DFT results

r²SCAN + defect scattering theory gives carbon displaced off-center from the molybdenum lattice site in Al8Mo3 (space group C2/m) (molybdenum site, Wyckoff 2a, monoclinic angle β = 101°) (remark: not checked against measurements; only the initial slope, as a whole at.% may add far less; another form has nearly the same energy; may not be converged with the cell's size) a direction-averaged residual resistivity per atomic percent in the dilute limit of 5060 μΩ cm per at.%, a dilute-limit defect resistivity per at.% for current along a of 4270 μΩ cm per at.%, a dilute-limit defect resistivity per at.% for current along b of 7700 μΩ cm per at.% and a residual resistivity increase per at.% of defects along [001], dilute limit of 3660 μΩ cm per at.%.
DFT-HSE06 gives O on As's site with added H near the interface of Al2O3 on As-terminated In0.5Ga0.5As(001) (4.4 Å into the In0.5Ga0.5As from interface 1, the upper As-terminated (001) face of In0.5Ga0.5As against Al2O3) (remark: one site in one model; shallow levels aren't counted; its depth differs with its charge) a stable charge state at the VBM of In0.5Ga0.5As of 2 e and a charge state with the lowest formation energy for EF at the CBM of In0.5Ga0.5As of 0.00 e.
DFT-HSE06 gives N on O's site with added F near the interface of amorphous SiO2 on amorphous InGaZnO4 (model 2) (3.5 Å into the amorphous InGaZnO4 from interface 1) (remark: one site in one model) a net spin polarization N↑ − N↓ in charge state +4 of 0.00 μB.
LAK on r²SCAN geometries predicts that an O atom (bonded to 3 In and 1 Zn; 2.99 Å from the defect) at an O vacancy (charge +2; the missing O was bonded to 2 In and 1 Ga; nearest metals In at 2.2 Å, Ga at 2.3 Å, In at 2.6 Å, In at 3.0 Å and Ga at 3.4 Å) in amorphous indium gallium zinc oxide with an atomic ratio of In:Ga:Zn = 3:2:1 (remark: such values missed their lab check; a learned potential made the glass) has an oxygen-17 quadrupolar coupling C_Q of 2.64 MHz.
r²SCAN-D4//ωB97X-D3(BJ) predicts that the gas-phase dissociative electron attachment e⁻ + MoCpMe → MoMe⁻ + Cp (remark: not checked against measurements) has a reaction threshold energy from thermochemistry at 0 K of 2.62 eV.
r²SCAN with semicore states predicts that an In atom (bonded to 5 O at 2.05 to 2.32 Å) in amorphous In-Ga-Zn oxide (In:Ga:Zn = 2:2:1) (defect-free, quenched sample 4) (remark: such values missed their lab check, which had only other elements; a learned potential made the glass) has a nuclear quadrupole interaction constant C_Q(¹¹⁵In) of -308 MHz.
DFT-HSE06 gives a hydrogen interstitial defect paired with a vacancy on the silicon sublattice in zinc-blende Si0.5Ge0.5 (space group F-43m) (an ordered alloy, charge -2, spin 1/2, about Cs symmetry, nucleus: Si with 4 Ge at 2.40 to 2.42 Å, 6.3 Å from the atom with the most spin, mean of 2 alike) (remark: the isotropic part lacks core polarization) an isotropic hyperfine interaction with the ²⁹Si nucleus of -11.5 MHz and a ²⁹Si dipolar hyperfine coupling T (A∥ = a_iso + 2T) of -2.30 MHz.
DFT-HSE06 gives polar orthorhombic ZrO2 (space group 29) with cation-site In at 12.5% and compensating O vacancies on 3.12% of the O sublattice (fully relaxed, single Zr28In4O62 SQS) (remark: not checked against measurements) a Hill-averaged bulk modulus of 189 GPa and a Hill-averaged shear modulus of 86 GPa.
PBE0-D3(BJ)//ωB97X-D3(BJ) gives the gas-phase oxygen transfer MoO2I2 + CO → MoOI2 + CO2 (remark: the same calculation in ωB97M-V missed its lab check on transition metals' reaction enthalpies) an enthalpy of reaction at 298 K of 8.8 kJ mol⁻¹.
ωB97M-V//ωB97X-D3(BJ) predicts that the loss of F⁻ from the loosely bound CHF2OCH3⁻ complex to give CH3OCHF in the gas phase (parent molecule: difluoromethyl methyl ether) (remark: not checked against measurements; the ion is at best metastable) has a fragmentation energy at 0 K of 1.94 eV.
DFT-r2SCAN predicts that a Zn atom (bonded to 5 O; 2.47 Å from the defect) at interstitial H (charge -1; as a hydroxyl; nearest metals Ga at 2.5 Å, Zn at 2.5 Å, Ga at 2.9 Å, Zn at 2.9 Å and Zn at 3.2 Å) in InGaZnO4 (amorphous, low density, 4.75 g/cm³) (remark: not checked against measurements; a learned potential made the glass; metals trap two of the electrons, and in HSE06 such forms are almost never as stable as charge +1; includes a lasting rearrangement of the glass; without the cell's charged background, about 0.2 eV higher per unit of positive charge; with the core hole its sign may differ) has an initial-state chemical shift of the Zn 1s binding energy from its mean in the defect-free film of -0.50 eV and an initial-state Zn 1s core-level binding energy shift relative to the same atom in the defect-free structure of -0.07 eV.
r²SCAN ΔSCF on r²SCAN+rVV10 geometries predicts that an N atom (bonded to 2 C and Hf; one of 2 alike) of intact adsorbed Hf(NMe2)4 on amorphous HfO2 bearing 6.7 OH groups per square nanometer (at a coverage of 0.84/nm²) (remark: its lab check passed, but had no case like this; one small patch, and a learned potential made the glass; at best metastable, as a reacted form is lower; a bond of the surface opens) has a N 1s BE (vs. E_vac of the adsorbate-free surface, one-point calibration to experiment) of 402.18 eV.